NiSi2, open step along [11-2] on the (111) surface, fluorite structure, unreconstructed, terrace ending in a whole Si-Ni-Si layer, one layer high, from the vicinal (375) surface with terraces 9.5 Å wide, third lowest-energy edge termination in PBEsol at midway chemical potentials, whose least coordinated atom is Ni with 4 neighbours, with 1 fewer Si atom per period than the crystal and its terraces would have; GGA-PBEsol; drop in ledge energy per repeat length on geometry optimization 365 meV; broken-bond count per step-edge repeat length (terrace contribution subtracted, neighbour cut-off 2.80 Å) 4; periodicity L along the step direction 6.60 Å; height difference between adjacent terraces 3.11 Å